Calculated properties

PBEsol run on Al6Cu3Rh (No. 156), (11-20) surface plane, d_slab = 6.2 Å (remark: doubtful) finished: near-Fermi-level density of states (DOS, window half-width ≈ 0.2 eV) = 0.364 states/eV per atom
PBEsol run on LaNbOP (No. 129) finished: near-Fermi-level density of states (DOS, window half-width ≈ 0.2 eV) = 0.466 states/eV per atom
PBEsol run on AuIn3Ni2Y3 (No. 189), (10-10) surface plane, d_slab = 6.5 Å (remark: doubtful) finished: near-Fermi-level density of states (DOS, window half-width ≈ 0.2 eV) = 0.935 states/eV per atom
PBEsol run on Mg5Y (No. 123) (remark: doubtful) finished: near-Fermi-level density of states (DOS, window half-width ≈ 0.2 eV) = 0.566 states/eV per atom
OFR2 run on Al6CoGa2 (No. 189) finished: near-Fermi-level density of states (DOS, window half-width ≈ 0.2 eV) = 0.262 states/eV per atom
HSE06 run on Al4Cu2Ti3 (No. 12), (0 0 1) surface plane, d_slab = 6.8 Å finished: near-Fermi-level density of states (DOS, window half-width ≈ 0.2 eV) = 0.406 states/eV per atom
r2SCAN+SOC run on Pt4Rh3Ru2 (No. 12), (1 0 0) surface plane, d_slab = 5.5 Å finished: near-Fermi-level density of states (DOS, window half-width ≈ 0.2 eV) = 1.370 states/eV per atom
r2SCAN run on YZnZr2 (No. 99), (1 1 0) surface plane, d_slab = 9.3 Å finished: near-Fermi-level density of states (DOS, window half-width ≈ 0.2 eV) = 1.262 states/eV per atom
PBEsol run on Sc3TeSe (P21/m), (010) surface, 5.8 Å film (remark: doubtful: the cell's symmetry or starting geometry may have kept it from a lower structure) finished: near-Fermi-level density of states (DOS, window half-width ≈ 0.2 eV) = 1.297 states/eV per atom
r2SCAN run on Mg2ZnZr2 (No. 139), (0 0 1) surface plane, d_slab = 10.3 Å finished: near-Fermi-level density of states (DOS, window half-width ≈ 0.2 eV) = 0.673 states/eV per atom
PBEsol run on CoNiSi4 (No. 59), (1 0 0) surface plane, d_slab = 3.8 Å finished: near-Fermi-level density of states (DOS, window half-width ≈ 0.2 eV) = 0.439 states/eV per atom
r2SCAN+SOC run on Heusler TiPd2Al (Fm-3m), (110) surface, 19.7 Å film finished: near-Fermi-level density of states (DOS, window half-width ≈ 0.2 eV) = 0.695 states/eV per atom
HSE06 run on Ag4AuSn (No. 38), (0 1 0) surface plane, d_slab = 9.2 Å finished: near-Fermi-level density of states (DOS, window half-width ≈ 0.2 eV) = 0.246 states/eV per atom
r2SCAN+SOC run on CuIn3La3Pt2 (No. 189), (10-10) surface plane, d_slab = 20.0 Å finished: near-Fermi-level density of states (DOS, window half-width ≈ 0.2 eV) = 0.637 states/eV per atom
r2SCAN+SOC run on Au13Cu2 (P-1), (110) surface, 7.9 Å film finished: near-Fermi-level density of states (DOS, window half-width ≈ 0.2 eV) = 0.281 states/eV per atom
LDA run on CrRh2 (No. 63) finished: near-Fermi-level density of states (DOS, window half-width ≈ 0.2 eV) = 0.842 states/eV per atom
PBEsol run on CuNb2 (No. 140) finished: near-Fermi-level density of states (DOS, window half-width ≈ 0.2 eV) = 0.878 states/eV per atom
rVV10+SOC run on BNbV (No. 139), (0 0 1) surface plane, d_slab = 13.0 Å finished: near-Fermi-level density of states (DOS, window half-width ≈ 0.2 eV) = 0.784 states/eV per atom
r2SCAN+SOC run on MoNbV2 (No. 123), (1 1 0) surface plane, d_slab = 6.5 Å finished: near-Fermi-level density of states (DOS, window half-width ≈ 0.2 eV) = 1.328 states/eV per atom
PBEsol run on Hf3RuZn2 (No. 123) finished: near-Fermi-level density of states (DOS, window half-width ≈ 0.2 eV) = 0.367 states/eV per atom, arithmetic mean of the Voigt and Reuss shear moduli = 65.00 GPa, isotropic Young's modulus in the Voigt–Reuss–Hill (VRH) scheme = 170.3 GPa, second-order elastic constant C11 = 226.6 GPa, second-order elastic constant C12 = 116.5 GPa, second-order elastic constant C13 = 121.4 GPa
GAM run on Co2NiW, thin (100)-oriented layer, thickness ≈ 9 Å, indexed as {110} in the underlying tetragonal cell, Fe substituted for the outermost Co finished: near-Fermi-level density of states (DOS, window half-width ≈ 0.2 eV) = 1.099 states/eV per atom, spin polarisation of the electronic states near the Fermi level = -45.16 %, largest atomic spin magnetic moment = 2.709 μ_B
LDA run on PdRh3 (No. 139) finished: near-Fermi-level density of states (DOS, window half-width ≈ 0.2 eV) = 1.537 states/eV per atom, ⟨v_F⟩ = 3.402 10⁵ m/s
HSE06 run on MgPdY, thin (001)-oriented layer, ~13 Å thick, indexed on the ordered crystal's axes, outermost Y replaced by La finished: near-Fermi-level density of states (DOS, window half-width ≈ 0.2 eV) = 0.612 states/eV per atom
r2SCAN run on CuGaY2 (No. 123) finished: near-Fermi-level density of states (DOS, window half-width ≈ 0.2 eV) = 0.612 states/eV per atom, ⟨v_F⟩ = 4.001 10⁵ m/s